First-principles data

r²SCAN gives the (114) surface of VCo2B4 (Immm) (no spin) a workfunction of 4.8 eV.

r²SCAN predicts that a (10-14) slab of Hf4 N5 U1 (R-3m) has a surface energy per unit area of 2.2 J m-2.